According to MS-B86bl, NbAu6Ni (P4/mmm, no. 123) has a density of states within about 0.4 eV of the Fermi level of 1.150 states/eV per atom, a spin polarisation near the Fermi level of -13.73 % and a largest spin moment on one atom of 0.249 μB.